TASK gives Li2WO3(TeO3) (space group P21/c) (on the r2SCAN structure) a calculated direct band gap of 4.57 eV.